Simulation summary

Within DFT (r2SCAN), interstitially incorporated Mo in amorphous ZrSiO4 (charge +2, mean over cells) (remark: a learned potential made the glass) is found to have a Q_Bader(Mo) at the initial minimum of the migration path of 1.56 e, an initial-state total magnetic moment for migration of 3 Bohr magnetons, a distance between Mo and the closest neighboring atom in the initial configuration for migration of 2.16 Å and an initial-state strain energy of the glass matrix for migration of 2.60 eV. Within DFT (r2SCAN), molybdenum interstitial in hydrogenated SiCN glass, 21 at.% hydrogen (charge 0, mean over cells) (remark: the glass is a bond-switching model) is found to have a Bader charge of Mo at the highest-energy point of the migration path of 1.18 e, a net spin moment at the migration saddle point of 1 Bohr magnetons, a first-neighbor distance of Mo at the saddle point for migration of 1.81 Å and a strain energy of the glass at the transition state of migration of 3.70 eV. The Re_Mo–N_S complex in 2H-MoS2 (2H polytype, at the measured lattice, charge 0) was studied in DFT (r2SCAN), where its q_Bader(Mo) averaged over 2 atoms 2.3 Å from the defect center equals 1.41 e, its Q_S (Bader, single atom at r = 2.4 Å from the defect centre) equals -0.55 e, its q_Bader(S) averaged over 2 atoms 2.6 Å from the defect center equals -0.57 e, its q_Bader(S) averaged over 2 atoms 3.2 Å from the defect center equals -0.58 e, its q_Bader(Mo) averaged over 2 atoms 3.3 Å from the defect center equals 1.28 e and its q_Bader(S) averaged over 2 atoms 3.4 Å from the defect center equals -0.63 e. Within DFT (r2SCAN), interstitially incorporated Mo in amorphous Y2O3 (charge +6, mean over cells' lowest sites) (remark: a learned potential made the glass) is found to have an atoms-in-molecules (AIM) charge on Mo of 2.84 e and a net magnetic moment (spin) of 0.0 Bohr magnetons.